[PBEsol on HSE06 geometries] gallium arsenide, sulfur–gallium complex (SAs–GaAs), spin-1/2 center with charge 0 and roughly C1 symmetry (remark: sensitive to the k-mesh): total spin-up minus spin-down population of the As atoms = 0.46 electrons, total spin-up minus spin-down population of the Ga atoms = 0.54 electrons, total spin-up minus spin-down population of the S atoms = 0.00 electrons